DFT results

With hybrid DFT (HSE06), we obtain for the (11-20) surface of Cd₂SnS₂Se [P3m1, No. 156] (4.0 Å thick) an ionization potential of 6.04 eV.
With r²SCAN+D3(BJ), we obtain for the (11-20) surface of KYO2 [P63/mmc] (5.1 Å film) an ionization potential of 3.20 eV.
With hybrid DFT (HSE06), we obtain for the (001) surface of Pb5SSe2Te2 [Immm] (11.0 Å film) an ionization potential of 4.46 eV.
With hybrid DFT (HSE06), we obtain for the (010) surface of potassium lithium hafnium selenide (K₂Li₂HfSe₄) [C2/m, No. 12] (6.0 Å thick) an ionization potential of 3.66 eV.